First-principles data

According to rev-vdW-DF2, SrAlGaS$_2$Se$_2$ in Ama2, #40 (remark: doubtful: it includes the strain energy of another functional's geometry) has an energy relative to the composition-weighted average of SrGa$_2$S$_2$Se$_2$ and SrAl$_2$S$_2$Se$_2$ in their Cccm forms of 1.263 meV/atom.